With B3LYP, we obtain for a N substitutional on O (N_O) (site 1 of 8) in ordered Mg0.5Zn0.5O (Cm, monoclinic) (1 out of 16) a calculated electronic gap between occupied and empty levels of 2.330 eV, a total spin moment m_s of the cell of 1 μB and a maximum atom-resolved spin moment of 0.597 μB.